{"formula": "AgZn2BO4(100) slab", "sg": "I-42m", "case": "7.1 Å film", "xc": "r2SCAN", "calculated VBM–CBM gap [eV]": 1.09}